Calculated properties

WC predicts that Heusler NbRu2Al has an average DOS within approximately ±0.4 eV of the Fermi level of 0.116 states/eV per atom.